Simulation summary

| Compound | Case | Theory | d(As–Ga) at the TS (bond formed) [Å] | d(H–As) at the TS (bond formed) [Å] | TS bond length of the As–H bond that is cleaved [Å] | Lower limit of the transition-state imaginary frequency [1/cm] |
|---|---|---|---|---|---|---|
| c(4×4)α reconstruction of clean GaAs(001) | reaction AsH3(g) → AsH2* + H* (dissociative adsorption; AsH2 goes to the Ga atom and H to the As atom) at the two atoms of one dimer (bare Ga and bare As), middle dimer in its block, cell area 1.28 nm² | r²SCAN+rVV10 | 2.48 | 1.81 | 1.85 | 830 |